Simulation summary

Q: What does DFT (PBEsol) give for Sc₂NS [R3m]?
A: The ρ × λ (directional average) is 16.11 10⁻¹⁶ Ω m², the ab-plane ρ × λ is 12.15 10⁻¹⁶ Ω m², the bulk resistivity × MFP, c direction is 46.24 10⁻¹⁶ Ω m², the Poisson's ratio (Hill) is 0.215, the speed of sound (longitudinal, polycrystalline) is 8.458 km s⁻¹ and the S-wave velocity of the polycrystalline material is 5.097 km s⁻¹.

Task: estimate the DFT (PBEsol) result for TaCuGa₂ [P4/mmm].
Answer: ρ × λ (directional average) 15.30 10⁻¹⁶ Ω m², ab-plane ρ × λ 15.81 10⁻¹⁶ Ω m², bulk resistivity × MFP, c direction 14.39 10⁻¹⁶ Ω m², Poisson's ratio (Hill) 0.282, speed of sound (longitudinal, polycrystalline) 4.935 km s⁻¹ and S-wave velocity of the polycrystalline material 2.718 km s⁻¹

Task: estimate the DFT (PBEsol) result for VMo₃ [P4/mmm].
Answer: ρ × λ (directional average) 7.579 10⁻¹⁶ Ω m², ab-plane ρ × λ 7.524 10⁻¹⁶ Ω m², bulk resistivity × MFP, c direction 7.689 10⁻¹⁶ Ω m², Poisson's ratio (Hill) 0.311, speed of sound (longitudinal, polycrystalline) 6.585 km s⁻¹ and S-wave velocity of the polycrystalline material 3.451 km s⁻¹

Task: estimate the DFT (PBEsol) result for AgZr₂Sn [I4/mmm].
Answer: ρ × λ (directional average) 11.89 10⁻¹⁶ Ω m², ab-plane ρ × λ 9.547 10⁻¹⁶ Ω m², Poisson's ratio (Hill) 0.355, speed of sound (longitudinal, polycrystalline) 4.467 km s⁻¹, S-wave velocity of the polycrystalline material 2.116 km s⁻¹ and elastic Debye temperature θD 260.3 K

Task: estimate the DFT (PBEsol) result for Sc2SbSe [P-6m2].
Answer: ρ × λ (directional average) 21.01 10⁻¹⁶ Ω m², ab-plane ρ × λ 19.43 10⁻¹⁶ Ω m², bulk resistivity × MFP, c direction 25.06 10⁻¹⁶ Ω m², Poisson's ratio (Hill) 0.253, speed of sound (longitudinal, polycrystalline) 5.074 km s⁻¹ and S-wave velocity of the polycrystalline material 2.916 km s⁻¹

Q: What does DFT (PBEsol) give for AgScZr2 [P4mm]?
A: The ρ × λ (directional average) is 12.73 10⁻¹⁶ Ω m², the ab-plane ρ × λ is 11.45 10⁻¹⁶ Ω m², the bulk resistivity × MFP, c direction is 16.40 10⁻¹⁶ Ω m², the Poisson's ratio (Hill) is 0.324, the speed of sound (longitudinal, polycrystalline) is 4.582 km s⁻¹ and the S-wave velocity of the polycrystalline material is 2.340 km s⁻¹.

Q: What does DFT (PBEsol) give for Sc₂SnTe [R3m]?
A: The ρ × λ (directional average) is 29.39 10⁻¹⁶ Ω m², the ab-plane ρ × λ is 27.85 10⁻¹⁶ Ω m², the bulk resistivity × MFP, c direction is 33.02 10⁻¹⁶ Ω m², the Poisson's ratio (Hill) is 0.353, the speed of sound (longitudinal, polycrystalline) is 3.993 km s⁻¹ and the S-wave velocity of the polycrystalline material is 1.900 km s⁻¹.

Q: What does DFT (PBEsol) give for TaMoCN [R3m]?
A: The ρ × λ (directional average) is 9.679 10⁻¹⁶ Ω m², the ab-plane ρ × λ is 7.116 10⁻¹⁶ Ω m², the bulk resistivity × MFP, c direction is 34.59 10⁻¹⁶ Ω m² and the Poisson's ratio (Hill) is 0.400.